Simulation summary

At the PBEsol level, a neutral vanadium-site vacancy (v_V) in ScVAu₄ in P4/mmm, No. 123 (24-atom host supercell, chemical potentials taken from the elemental phases) shows a formation enthalpy of 1.08 eV.

According to optPBE-vdW, a neutral In antisite on the Ti site (In_Ti) (site 2 of 3) in Ti₅AuIn₄ in P4/mmm, No. 123 (40-atom host supercell, chemical potentials taken from the elemental phases) (remark: doubtful: it includes the strain energy of another functional's geometry) has a formation enthalpy of 1.08 eV.